{"compound": "gaseous WCl5(NMe3)", "system": "name: pentachloro(trimethylamine)tungsten", "method": "ωB97M-V//ωB97X-D3(BJ)", "remark": "not checked against measurements", "EA_v [eV]": 3.08, "adiabatic electron affinity (AEA) [eV]": 3.42}
{"compound": "gaseous Ni(CO)(PF3)", "system": "name: carbonyl(trifluorophosphine)nickel", "method": "CCSD(T)//ωB97X-D3(BJ)", "remark": "not checked against measurements", "EA_v [eV]": 0.52}